DFT (PBEsol) run on lithium indium telluride (LiInTe2) [P-3m1] finished: K0 = 36 GPa
DFT (PBEsol) run on BaRu2BP [I4mm] (remark: without LO-TO splitting) finished: top zone-centre optical mode = 548 cm⁻¹
MACE-MPA-0 (machine-learned potential) run on Ba2CuO3 [Immm], +1.5% biaxial (001) strain at constant perpendicular cell length finished: lowest optical phonon frequency at Γ (imaginary shown as negative) = 80.65 cm⁻¹
SevenNet-l3i5 (machine-learned potential) run on Co2AgAl [P3m1] finished: mean atomic volume = 13.8 A^3/atom